At the r2SCAN level, triclinic Ca5Mo2N7 [#2] shows a density of states effective mass for electrons of 3.0 m_0, an electron effective density of states (Nc) at 300 K of 1.3e+20 per cm³, a CB1–CB2 separation of 0.07 eV, an effective mass of holes of 5.0 m_0, a mh* (DOS) of 6.4 m_0 and an effective density of states at the valence band edge at 300 K of 4e+20 per cm³.

At the r²SCAN+rVV10 level, monoclinic Sr6AsN2I3 [#12] shows a density of states effective mass for electrons of 1.3 m_0, an electron effective density of states (Nc) at 300 K of 3.9e+19 per cm³, a CB1–CB2 separation of 0.30 eV, an effective mass of holes of 6.4 m_0, a mh* (DOS) of 8.4 m_0 and an effective density of states at the valence band edge at 300 K of 6.1e+20 per cm³.